When a H<sub>i</sub> center in monoclinic AgGaTeSe (Cc, No. 9) is calculated with r2SCAN+rVV10 with HSE06 band edges, the transition level above valence band (+1/-1) is 0.81 eV and the transition level below conduction band (+1/-1) is 0.49 eV.
We ran r2SCAN+U on a random solid solution of ZnVAlO<sub>4</sub> (I4<sub>1</sub>/amd, No. 141) and found that its energy of formation is -2.65 eV per atom.